DFT results

SiH₃Cl (#36) by HSE06+D3 -> calculated energy gap 6.76 eV
MnSbO₄ (#109) by DFT (PBE) -> calculated energy gap 0.00 eV
monazite-type CaSO₄ (#14) by evGW0 -> calculated energy gap 10.17 eV
rubidium tin vanadium selenide (RbSnVSe₄) (#4) by HSE06 hybrid DFT -> calculated energy gap 1.82 eV
NaAcSe2 (R-3m) by HSE06 hybrid DFT -> calculated energy gap 3.06 eV
radium cerium oxide (Ra₂CeO₄) (#139) by r2SCAN meta-GGA -> calculated energy gap 2.56 eV
lithium palladium bromide (Li₂PdBr₄) (#87) by r2SCAN meta-GGA -> calculated energy gap 1.78 eV
Cs₂(OH)₂·H₂O (#5) by HSE06 hybrid DFT -> calculated energy gap 5.40 eV
NaAg2SbS3 (Cc) by HSE06 hybrid DFT -> calculated energy gap 2.19 eV
Ir₃TeBr₇ (#156) by HSE06 hybrid DFT -> calculated energy gap 2.30 eV
NaOH (#40) by HSE06 hybrid DFT -> calculated energy gap 5.69 eV
potassium erbium oxide (KErO₂) (#166) by HSE06 hybrid DFT (remark: 4f levels left out) -> calculated energy gap 5.65 eV
LiGeIrO₄ (#74) by r2SCAN meta-GGA -> calculated energy gap 2.39 eV
barium aluminum silicide (BaAl₂Si₂) (#139) by DFT (PBE) -> calculated energy gap 0.00 eV
LuHS₂ (#36) by HSE06 hybrid DFT -> calculated energy gap 3.00 eV
magnesium nickel gallium hydride (Mg₃Ni₅Ga₂H₃) (#123) by r2SCAN meta-GGA -> calculated energy gap 0.00 eV